Co2Pd2Ni (#107) by GGA-PBEsol -> a-axis lattice constant 2.609 Å, lattice parameter c 17.85 Å, calculated density 10.64 g/cc, mean nearest-neighbour distance 2.496 Å
Ag2Ga2SSe3 (P1), P1 order with 67% unlike pairs by r²SCAN -> a-axis lattice constant 6.012 Å, b 5.876 Å, lattice parameter c 6.848 Å, calculated density 5.433 g/cc, mean nearest-neighbour distance 2.399 Å
Ba2SrCu3As3 (#155), uniaxially strained by -0.5% along [11-20] by r²SCAN -> a-axis lattice constant 7.410 Å, lattice parameter c 27.46 Å, calculated density 5.953 g/cc, mean nearest-neighbour distance 2.741 Å, shortest As–neighbor distance in the first coordination shell 2.432 Å, distance from As to its farthest first-shell neighbor 2.485 Å
Ba3SrMg4 (P4/mmm), +3% uniaxial strain along [001] by r²SCAN -> a-axis lattice constant 4.312 Å, lattice parameter c 17.49 Å, calculated density 3.047 g/cc, mean nearest-neighbour distance 3.729 Å, shortest Ba–neighbor distance in the first coordination shell 3.783 Å, distance from Ba to its farthest first-shell neighbor 4.507 Å
Fe6TlSn (P4/mmm), spins ferromagnetic by GGA-PBEsol -> a-axis lattice constant 4.155 Å, lattice parameter c 6.142 Å, calculated density 10.31 g/cc, mean nearest-neighbour distance 2.573 Å
BaSrCoVO6 (#216) by GGA-PBEsol -> a-axis lattice constant 7.641 Å, calculated density 6.415 g/cc, mean nearest-neighbour distance 2.060 Å
FeTi2Si2 (#71) by r²SCAN -> a-axis lattice constant 3.632 Å, b 4.953 Å, lattice parameter c 7.616 Å, calculated density 5.037 g/cc, mean nearest-neighbour distance 2.381 Å
Sr6Ca6SnSi5 (P-6), +0.75% biaxial strain in the (0001) plane by r²SCAN -> a-axis lattice constant 8.210 Å, lattice parameter c 9.725 Å, calculated density 2.999 g/cc, mean nearest-neighbour distance 3.211 Å, shortest Sn–neighbor distance in the first coordination shell 3.210 Å, distance from Sn to its farthest first-shell neighbor 3.502 Å
Co2PtNi (#123) by GGA-PBEsol -> a-axis lattice constant 3.579 Å, lattice parameter c 3.652 Å, calculated density 13.20 g/cc, mean nearest-neighbour distance 2.530 Å
Sn8Ge7Si (#156), +1.5% (11-20) biaxial strain by r²SCAN -> a-axis lattice constant 4.352 Å, lattice parameter c 28.92 Å, calculated density 5.268 g/cc, mean nearest-neighbour distance 2.621 Å, shortest Si–neighbor distance in the first coordination shell 2.625 Å, distance from Si to its farthest first-shell neighbor 2.656 Å
Li4SnSiS6 (P1), +3% uniaxial strain along [100] by HSE06 -> a-axis lattice constant 6.681 Å, b 6.708 Å, lattice parameter c 6.779 Å, calculated density 2.414 g/cc, mean nearest-neighbour distance 2.265 Å, shortest S–neighbor distance in the first coordination shell 2.078 Å
titanium orthosilicate (#65) by GGA-PBEsol -> a-axis lattice constant 6.239 Å, b 6.294 Å, lattice parameter c 2.786 Å, calculated density 4.249 g/cc, mean nearest-neighbour distance 1.826 Å
Zr2NbSb (#123) by r²SCAN -> a-axis lattice constant 3.669 Å, lattice parameter c 6.279 Å, calculated density 7.801 g/cc, mean nearest-neighbour distance 3.028 Å
Sb4S3 (#166) by r²SCAN+D3(BJ) -> a-axis lattice constant 4.016 Å, lattice parameter c 78.86 Å, calculated density 5.275 g/cc, mean nearest-neighbour distance 2.759 Å, shortest S–neighbor distance in the first coordination shell 2.677 Å, distance from S to its farthest first-shell neighbor 2.914 Å
Y3Au2Ag3 (#189) by r²SCAN -> a-axis lattice constant 7.463 Å, lattice parameter c 3.757 Å, calculated density 9.019 g/cc, mean nearest-neighbour distance 2.943 Å
Mn2ZnC (#166) by r²SCAN -> a-axis lattice constant 2.860 Å, lattice parameter c 19.20 Å, calculated density 6.857 g/cc, mean nearest-neighbour distance 2.153 Å